Simulation summary

1. strontium silver germanide (SrAg6Ge2) (P4/mmm): DFT (r2SCAN) smallest germanium–germanium separation d_min 2.49 Å, shortest Ag–Ge bond length 2.64 Å, smallest silver–silver separation d_min 2.86 Å, shortest Sr–Ge bond length 3.40 Å